Computed values

compound  system  theory  remark  result
amorphous Si3N4 film surface with NH2 and NH site densities of 4.3 and 4.3 nm⁻², respectively  reaction N-H* + CCTBA → N-Co2(CO)6(C6H10·H)* (with further changes of bonds; CCTBA = dicobalt hexacarbonyl tert-butylacetylene), 1.16 nm² cell  r2SCAN+rVV10  one patch of a glass that a learned potential made; the slab has a lower form  dTS(H–C) of the bond formed in the reaction 1.23 Å; dTS(Co–N) of the bond formed in the reaction 2.01 Å; dTS(N–H) of the bond cleaved in the reaction 1.58 Å; lower bound on ν_imag of the transition state 459 cm⁻¹
clean W(110) surface  reaction C9H13O3Si* + H2O → SiPh(OMe)3 + OH* at a full inhibitor layer of trimethoxy(phenyl)silane (bound by SiPh(OMe)3 → SiC9H13O3* + ½ H2; 1.3 per nm²), 1.48 nm² cell  r2SCAN+rVV10  crowded by its periodic images; some of the layer's molecules broke further as it was packed  dTS(H–C) of the bond formed in the reaction 1.64 Å; dTS(O–H) of the bond cleaved in the reaction 1.12 Å; smallest of the 10 scissile carbon–tungsten bond distances at the transition state 2.16 Å; longest of the 10 scissile C–W bond lengths in the TS geometry 2.60 Å; O-W interatomic distance at the TS geometry (shorter of two bonds broken in the reaction) 2.28 Å; longer of the two scissile O–W bond lengths in the TS geometry 2.81 Å